Computed values

SrTa$_{2}$N$_{4}$ (space group Cmcm), (110) surface by r2SCAN+rVV10 (remark: about 0.4 eV less on a face of like energy) => semilocal electron affinity 3.71 eV, semilocal ionisation energy 4.26 eV
Ba$_{6}$Ti$_{5}$OS$_{15}$ (space group C222$_{1}$) by r2SCAN => bulk modulus 51 GPa
NaGaSe$_{2}$ (space group I$\bar{4}$2d), (102) surface by r2SCAN => surface energy 0.42 J/m2
BaLa2Te4 (space group I-42d), (112) surface by r2SCAN+rVV10 => surface energy 0.65 J/m2